Computed values

| Compound | Case | Method | Remark | Effective activation Gibbs energy at 25 °C (maximum rise above the lowest preceding minimum, reactants included) [kJ/mol] | log10 of the Eyring rate constant per bond (s⁻¹) at 25 °C and 1 M preassociated etchant |
|---|---|---|---|---|---|
| splitting of Si(OH)3-OSiH3 (model cluster for SiO2) at its Si–O bond by the OH⁻ anion together with the N(CH3)4⁺ cation in aqueous medium | with 3 extra water molecules treated explicitly, 1 mol L⁻¹ preassembled etchant, via an associative pathway | LC-ωPBE-D3(BJ)/SMD//B3LYP-D4 | this method missed its lab check | 57.4 | 2.7 |